ωB97X-D3(BJ) gives gaseous Ir(PF3)2⁺ (singlet, cation of: bis(trifluorophosphine)iridium) a ZPE of 0.635 eV.
ωB97X-D3(BJ) gives gaseous RuH3⁺ (triplet, rearranged, cation of: ruthenium trihydride) a ZPE of 0.561 eV.
ωB97X-D3(BJ) predicts that gaseous P(vinyl)2⁻ (singlet, anion of: divinylphosphorus) has a ZPE of 2.277 eV.
ωB97X-D3(BJ) predicts that gaseous SiH3(iPr-amd)⁺ (doublet, rearranged, cation of: (N,N'-diisopropylacetamidinato)silane) has a ZPE of 7.541 eV.
ωB97X-D3(BJ) gives gaseous SiMe(OEt) (name: ethoxo(methyl)silicon) a ZPE of 2.920 eV.
ωB97X-D3(BJ) predicts that gaseous GaCl2(NEtMe)⁺ (doublet, cation of: dichloro(ethylmethylamido)gallium) has a ZPE of 3.074 eV.
ωB97X-D3(BJ) predicts that gaseous Co(CO)(NO)(OH2)⁻ (doublet, in loosely held pieces, anion of: aqua(carbonyl)(nitrosyl)cobalt) has a ZPE of 1.035 eV, a harmonic frequency of the softest vibrational mode of 29 cm^-1 and a maximum harmonic vibrational wavenumber of 3852 cm^-1.
ωB97X-D3(BJ) predicts that gaseous HfCl4(SMe2) (name: tetrachloro(dimethyl sulfide)hafnium) has a ZPE of 2.271 eV.
ωB97X-D3(BJ) gives gaseous BH(OH) (name: hydrido(hydroxo)boron) a ZPE of 0.652 eV.
ωB97X-D3(BJ) predicts that gaseous In(tBu)2⁺ (singlet, cation of: bis(tert-butyl)indium) has a ZPE of 6.609 eV.
ωB97X-D3(BJ) gives gaseous AcOnBu⁻ (doublet, in loosely held pieces, anion of: butyl acetate) (remark: the ion is at best metastable) a ZPE of 4.541 eV.
ωB97X-D3(BJ) predicts that gaseous MoO2H⁻ (triplet, anion of: hydridodioxomolybdenum) has a ZPE of 0.286 eV.
ωB97X-D3(BJ) gives gaseous BH(NEtMe)⁻ (singlet, anion of: (ethylmethylamido)hydridoboron) (remark: the ion is at best metastable) a ZPE of 3.279 eV.
ωB97X-D3(BJ) gives gaseous Fe(C4H6)(CO)2⁺ (doublet, cation of: (butadiene)dicarbonyliron) (remark: a ground state's spin is unsure) a ZPE of 2.904 eV.
ωB97X-D3(BJ) predicts that gaseous Pt(CO)⁻ (doublet, anion of: carbonylplatinum) has a ZPE of 0.190 eV.
ωB97X-D3(BJ) predicts that gaseous RuCpMe(CO)⁺ (doublet, cation of: carbonyl(cyclopentadienyl)(methyl)ruthenium) has a ZPE of 3.551 eV.